Task: estimate the TM result for ordered Al1.5Ga0.5GeO5 (Cm) (remark: doubtful: it includes the strain energy of another functional's geometry).
Answer: formation energy -2.40 eV/atom

Task: estimate the GLLB-SC result for an atomically thin sheet of ordered W0.4Mo0.6S1.2Se0.8 (Cm) (2 layers thick).
Answer: calculated smallest direct gap 2.000 eV

Task: estimate the r2SCAN+rVV10 result for a substitutional Ni impurity at the Al site (Ni_Al) in delafossite copper aluminum oxide (R-3m) (1 out of 7).
Answer: net spin moment of the cell 1 μB and largest spin moment on one atom 1.473 μB

Task: estimate the DFT-PBEsol result for the (100) surface of orthorhombic calcium ferrate(IV) (7.9 Å thin film).
Answer: density of states within about 0.2 eV of the Fermi level 0.304 states/eV per atom, spin polarisation near the Fermi level -50.33 % and largest spin moment on one atom 2.632 μB

Task: estimate the LDA+U result for a substitutional Gd impurity at the La site (Gd_La) in Na2LaO6I (R-3) (1 out of 7).
Answer: net spin moment of the cell 7 μB and largest spin moment on one atom 6.855 μB

Task: estimate the rev-vdW-DF2 result for Ga substituting for Si (next to 3 Hf and 6 Pt) in Hf3Pt4Si4 (C2/m) (1 in 12).
Answer: density of states within about 0.4 eV of the Fermi level 0.332 states/eV per atom

Q: What does DFT (r2SCAN) give for a substitutional Zr impurity at the Nb site (Zr_Nb) (3-fold site) in Nb3GaC2 (P63/mmc) (1 out of 24)?
A: The substitution energy is -0.44 eV.

Task: estimate the hybrid DFT (HSE06) result for Y3Sc4AlN8 (P2).
Answer: calculated widest gap near the Fermi level 1.152 eV and calculated gap between filled and empty levels 1.152 eV

Q: What does hybrid DFT (HSE06) give for ScAgZnAl (F-43m) (remark: doubtful: it includes the strain energy of another functional's geometry)?
A: The formation energy is -0.33 eV/atom.

Task: estimate the DFT-PBEsol result for a substitutional P impurity at the As site (P_As) (site 7 of 8) in ordered In0.25Al0.75BAs2 (Cm) (1 out of 24) (remark: doubtful: it relaxed to a cell whose proportions differ from the given one's by over 8%).
Answer: density of states within about 0.4 eV of the Fermi level 0.113 states/eV per atom

Task: estimate the MS1 result for Ge substituting for In (site 2 of 2) in Ca9In3O2 (P-3m1) (1 in 6).
Answer: density of states within about 0.4 eV of the Fermi level 0.593 states/eV per atom

Q: What does hybrid DFT (HSE06) give for the (101) surface of Zn2In3 (P4/mbm) (12.6 Å film) (remark: doubtful)?
A: The density of states within about 0.2 eV of the Fermi level is 0.371 states/eV per atom.

Q: What does MACE-MPA-0 (machine-learned potential) give for Y8ON5 (Cmmm)?
A: The formation energy is -1.65 eV/atom.

Task: estimate the SOGGA11 result for Ru substituting for Co in Co4Pt5Ni4 (P-1) (1 in 8).
Answer: density of states within about 0.4 eV of the Fermi level 1.340 states/eV per atom, spin polarisation near the Fermi level -41.63 %, net spin moment of the cell 21.14 μB and largest spin moment on one atom 1.876 μB

Q: What does hybrid DFT (HSE06) give for the W2Pt4Ni3(001) surface (C2/m) (15.1 Å thin film)?
A: The calculated band gap is 0.00 eV.

Q: What does r2SCAN+rVV10 give for a neutral Cu-on-Pd antisite (site 1 of 2) in RhPd4Cu5 (P4/mmm) (40-atom cell)?
A: The density of states within about 0.4 eV of the Fermi level is 0.828 states/eV per atom, the spin polarisation near the Fermi level is -21.99 %, the net spin moment of the cell is 5.335 μB and the largest spin moment on one atom is 0.959 μB.

Task: estimate the hybrid DFT (HSE06) result for the neutral F interstitial (F_i) in ordered AgTe0.5S0.5 (Pc) (32-site supercell).
Answer: calculated widest gap near the Fermi level 0.683 eV and calculated gap between filled and empty levels 0.000 eV

Q: What does PBEsol+D3(BJ) give for Cl substituting for S (site 1 of 3) in Li3PS4 (Pmn21) (1 in 16)?
A: The net spin moment of the cell is 1 μB and the largest spin moment on one atom is 0.222 μB.

Q: What does hybrid DFT (HSE06) give for SrCaNCl (R3m)?
A: The calculated smallest direct gap is 3.234 eV.

Task: estimate the DFT-PBEsol result for the neutral As self-interstitial (As_i) in Ga9NAs8 (P31m) (36-atom supercell, referenced to the pure elements) (remark: doubtful).
Answer: formation energy 2.22 eV

Q: What does DFT-PBEsol give for a (100) film of TlHF2 (about 9 Å thick (on the ordered crystal's own axes), with Br for the outermost F)?
A: The ionization energy is 6.96 eV.

Task: estimate the MS2 result for Zr2TiFe2Cu (I4/mmm).
Answer: density of states within about 0.4 eV of the Fermi level 0.653 states/eV per atom

Task: estimate the SevenNet-0 (machine-learned potential) result for Ag5Sn (R32).
Answer: elastic constant C44 14.53 GPa and Poisson's ratio (Hill average) 0.410

Task: estimate the hybrid DFT (HSE06) result for a substitutional vanadium impurity at the Nb site (site 1 of 2) in Nb4B2SnAs (P-6m2) (1 out of 16).
Answer: density of states within about 0.4 eV of the Fermi level 0.283 states/eV per atom